Calculated properties

* IrAl3 (P63/mmc, #194): rev-vdW-DF2 density of states within about 0.4 eV of the Fermi level 0.220 states/eV per atom
* SrCuO2 (Cmcm): MS1 density of states within about 0.4 eV of the Fermi level 0.161 states/eV per atom
* Ta6Mo (R-3m, #166), Zr substituting for Ta (Zr_Ta) (next to 3 Mo and 11 Ta), 1-in-24 replacement: rev-vdW-DF2 density of states within about 0.4 eV of the Fermi level 1.209 states/eV per atom
* AuGa2 (I4/mmm, #139), with -1% equibiaxial strain applied parallel to (001): vdW-DF-C09 density of states within about 0.4 eV of the Fermi level 0.285 states/eV per atom
* Mg4Ag3Ga (P4/mmm), Sn substituting for Mg (8-fold site), 1 in 16: DFT-r2SCAN (remark: doubtful) density of states within about 0.4 eV of the Fermi level 0.308 states/eV per atom
* Pd5AuIn3 (P63/mcm, #193): DFT-r2SCAN density of states within about 0.4 eV of the Fermi level 0.337 states/eV per atom
* Ru2CoNi3Al6 (P4mm): r2SCAN+rVV10 density of states within about 0.4 eV of the Fermi level 0.404 states/eV per atom
* TiNi3Ge2 (P63/mmc, #194): HSE12 density of states within about 0.4 eV of the Fermi level 0.427 states/eV per atom
* ZrPd6Zn (P4/mmm), neutral Zn-on-Pd antisite (site 2 of 2), 32-atom cell: DFT-PBEsol density of states within about 0.4 eV of the Fermi level 0.524 states/eV per atom
* CuAl2-type Ta2Ni (I4/mcm, #140): SG4 density of states within about 0.4 eV of the Fermi level 0.926 states/eV per atom
* MgTi2Rh3 (P4/mmm), neutral Rh vacancy (next to 4 Mg, 6 Rh and 4 Ti), 24-atom cell: DFT-r2SCAN density of states within about 0.4 eV of the Fermi level 0.721 states/eV per atom
* molybdenum mononitride (P3m1, #156): SOGGA11 density of states within about 0.4 eV of the Fermi level 0.562 states/eV per atom
* Zr2PdSi2 (Immm, #71), neutral Pd vacancy (V_Pd), supercell of 35 atoms: DFT (LDA) density of states within about 0.4 eV of the Fermi level 0.642 states/eV per atom
* Ta2GaC MAX phase, S substituting for C (S_C), 1-in-8 replacement: DFT-HSE06 density of states within about 0.4 eV of the Fermi level 0.326 states/eV per atom
* Sr3Zn11 (C2/m), neutral O interstitial, 28-atom cell: DFT-PBEsol density of states within about 0.4 eV of the Fermi level 0.361 states/eV per atom
* Hf4SiN2 (Cmcm): DFT-PBEsol density of states within about 0.4 eV of the Fermi level 0.373 states/eV per atom
* IrPtSi (F-43m), neutral Si interstitial, 48-atom cell: SCAN+rVV10 density of states within about 0.4 eV of the Fermi level 0.211 states/eV per atom
* Co4LiZnGe2 (P4/mmm): DFT-r2SCAN density of states within about 0.4 eV of the Fermi level 0.423 states/eV per atom, energy of mixing from Co2ZnGe and Co2LiGe in the P4/mmm structure -50.52 meV/atom
* Pd15AuSn4 (P4/mmm): mBEEF density of states within about 0.4 eV of the Fermi level 0.644 states/eV per atom
* ZrNb3C4 (R-3m, #166), neutral Zr antisite on the Nb site (Zr_Nb) (site 1 of 2), supercell of 32 atoms: DFT-PBEsol density of states within about 0.4 eV of the Fermi level 0.323 states/eV per atom
* Ag2CuSbS4 (I-42m, #121), Cl substituting for S (Cl_S), 1-in-16 replacement: DFT-PBEsol density of states within about 0.4 eV of the Fermi level 0.354 states/eV per atom
* Cu5Ge (R32): DFT-PBEsol density of states within about 0.4 eV of the Fermi level 0.275 states/eV per atom
* Pd9AuSn2 (P4/mmm, #123), neutral Pd vacancy (V_Pd) (site 1 of 4), supercell of 24 atoms: DFT-PBEsol density of states within about 0.4 eV of the Fermi level 0.748 states/eV per atom
* HfZr2CrN4 (I-4m2, #119): revTPSS density of states within about 0.4 eV of the Fermi level 0.366 states/eV per atom, spin polarisation near the Fermi level 29.40 %, largest spin moment on one atom 2.916 μB